DFT results

reduced-density amorphous InGaZnO4 (ρ = 5.53 g cm⁻³), H atom (neighbours Zn at 1.73 Å (which has 4 O), Zn at 1.76 Å (3 O); nearest O at 2.38 and 2.59 Å) at interstitial H (charge 0; as H on metal; nearest metals Zn at 1.7 Å, Zn at 1.8 Å, Ga at 2.6 Å, Ga at 3.3 Å and Zn at 3.3 Å); HSE06 on r2SCAN geometries (remark: a learned potential made the glass; this form is never the stable one in HSE06); one-third of the trace of the ¹H hyperfine tensor: 660 MHz; ¹H HFCC (smallest-magnitude principal component): 657 MHz; ¹H A-tensor principal value (middle by absolute value): 660 MHz; ¹H HFCC (largest-magnitude principal component): 661 MHz